{"formula": "monoclinic HfO2", "sg": "P21/c", "case": "interstitial Mo, charge +2, spin 1, about Ci symmetry, nucleus: Hf with 7 O at 2.03 to 2.23 Å, 3.83 Å from the atom with the most spin, mean of 2 alike", "xc": "r2SCAN on HSE06 geometries", "remark": "hardly checked against measurements for such a metal; the ground state is unsure; the isotropic part lacks core polarization", "isotropic ¹⁷⁷Hf hyperfine coupling a [MHz]": 6.33, "axial ¹⁷⁷Hf hyperfine coupling b (A∥ = a + 2b) [MHz]": 0.38}
{"formula": "amorphous Si3N4 with 4.3 NH2 and 4.3 NH per nm²", "case": "reaction N-H* + RuCp2 → N-Ru(C5H5)* + CpH (RuCp2 = bis(cyclopentadienyl)ruthenium) at a full inhibitor layer of acetylacetone (enol) (bound by Hacac + NH2* → C5H7O2* + NH3; 3.4 per nm²), less one molecule per cell,, 1.16 nm² cell", "xc": "r2SCAN+rVV10", "remark": "one patch of a glass that a learned potential made; the slab has a lower form", "reacting H-C distance at the transition state [Å]": 2.45, "reacting Ru-N distance at the transition state [Å]": 2.25, "reacting N-H distance at the transition state [Å]": 1.50, "reacting Ru-C distance at the transition state (shortest of 5) [Å]": 2.13, "reacting Ru-C distance at the transition state (longest of 5) [Å]": 3.02}
{"formula": "gas-phase reaction TiCp(NMe2)3 + H2 → TiCpH(NMe2)2 + HNMe2", "xc": "CCSD(T)//PBE0-D3(BJ)", "remark": "not checked against measurements", "activation enthalpy at 298 K (one step, from separated reactants) [kJ/mol]": 125.6}
{"formula": "a-Ta2O5 with a surface OH coverage of 4.7 per nm²", "case": "reaction MoCl5 → MoCl4* + Cl* at a full inhibitor layer of aniline (bound by aniline + OH* → C6H6N* + H2O; 3.9 per nm²), less one molecule per cell,, cell footprint 1.27 nm²", "xc": "r2SCAN+rVV10", "remark": "not checked against measurements; a product has no bond to the surface, and might desorb; one patch of a glass that a learned potential made; the slab has a lower form", "reaction energy (from the separated reactants to the adsorbed products) [eV]": -0.84}
{"formula": "bare W(110) slab", "case": "HfCl4 adsorbed on a full inhibitor layer of 1-hexene (bound by BuCHCH2 → C6H11* + ½ H2; 3.4 per nm²), less one molecule per cell,, lateral cell area 1.48 nm², under 10 Pa of gas", "xc": "transition-state theory on r2SCAN+rVV10", "remark": "not checked against measurements; it binds more strongly between the inhibitors; rates may be too high at low temperature; with estimated vibrations", "log10 of the equilibrium fractional coverage by the intact molecule, ignoring reactions (250 °C)": -7.2}
{"formula": "Cl-terminated Si0.5Ge0.5(100)-(2×1) surface with one Cl per dimer atom", "case": "etch step (*Si)GeCl3 → *SiCl + GeCl2(g) (GeCl2 leaving; once the site has reacted with 2 Cl2), initial Ge site coordination: 3 Cl at 2.17/2.17/2.17 Å + 1 Si at 2.52 Å, A_cell = 1.22 nm²", "xc": "r2SCAN+rVV10", "remark": "not checked against measurements; includes the strain of a crowded layer; one random arrangement of the alloy", "reaction energy (to the separated products, at the best site found) [eV]": -0.21, "reaction energy (to the adsorbed products, before desorption) [eV]": -0.51}
{"formula": "cubic HfC", "sg": "No. 225", "xc": "r2SCAN", "lattice constant a [Å]": 4.641, "energy of formation (against diamond) [eV/atom]": -1.14, "experiment": "a = 4.648 Å (B1)"}
{"formula": "single Bi atom on freestanding h-BN monolayer with a 21.8° tilt grain boundary of pentagon-heptagon (5-7) pairs containing N-N bonds", "case": "at the energy maximum along the penetration reaction coordinate", "xc": "r2SCAN+rVV10", "deformation energy of the sheet [eV]": 10.18}
{"formula": "a-SiO2 with a surface OH coverage of 4.1 per nm²", "case": "reaction [C11H19O2]* + Hf(NMe2)4 → NMe2* + [C11H19O2]Hf(NMe2)3* (Hf(NMe2)4 = tetrakis(dimethylamido)hafnium) at a full inhibitor layer of 2,2,6,6-tetramethyl-3,5-heptanedione (enol) (bound by Hthd + OH* → C11H19O2* + H2O; 1.4 per nm²), less one molecule per cell,, cell footprint 1.45 nm²", "xc": "optB88-vdW//r2SCAN+rVV10", "remark": "not checked against measurements; one patch of a glass that a learned potential made; the slab has a lower form", "reaction energy (from the separated reactants to the adsorbed products) [eV]": 0.69}
{"formula": "InGaZnO4 in a low-density amorphous state at 5.24 g/cm³", "case": "O atom (bonded to 2 In and 2 Zn; 3.32 Å from the defect) at an O vacancy (charge +2; the missing O was bonded to 2 In and 2 Zn; nearest metals Zn at 2.3 Å, In at 2.5 Å, Zn at 3.1 Å, Ga at 3.3 Å and In at 3.3 Å)", "xc": "LAK on r2SCAN geometries", "remark": "such values missed their lab check; a learned potential made the glass", "quadrupole coupling C_Q of ¹⁷O [MHz]": 2.79}
{"formula": "InAl7N8", "sg": "Cm", "case": "interstitial W, an ordered alloy, with the pure elements as reservoirs", "xc": "HSE06", "remark": "a lower state may be missing; a hybrid suits this metal reservoir poorly; not checked against measurements", "formation energy with Fermi level in mid gap [eV]": 8.19, "most stable charge with Fermi level in mid gap [e]": 2, "formation energy with Fermi level at valence band top (charge +5) [eV]": 0.30, "formation energy with Fermi level at valence band top (charge +4) [eV]": 0.36, "formation energy with Fermi level at valence band top (charge +3) [eV]": 1.56, "formation energy with Fermi level at valence band top (charge +2) [eV]": 3.64}
{"formula": "CrO4²⁻ ion in water solution", "case": "tetrahedral, S = 0", "xc": "B3LYP-D4/C-PCM with 12 explicit outer waters", "mean bond length from Cr to oxo [Å]": 1.641, "mean number of hydrogen bonds donated to the outer waters": 0.0, "mean number of hydrogen bonds accepted from the outer waters": 8.3}